- SbO(AsO$_{4}$) (space group P2$_{1}$2$_{1}$2$_{1}$, No. 19): HSE06 (remark: without LO-TO splitting) highest phonon wavenumber at q = 0 (without LO–TO splitting) 987 cm^-1
- stannite-type copper zinc germanium sulfide, (001) facet: r2SCAN surface formation energy 0.49 J/m2
- ZnGaAlS4 (space group I-4): r²SCAN+rVV10 K$_{0}$ 54 GPa
- Sc$_{3}$Se$_{2}$S$_{2}$ (space group C2/m, No. 12), (201) facet: r²SCAN+rVV10 surface formation energy 0.73 J/m2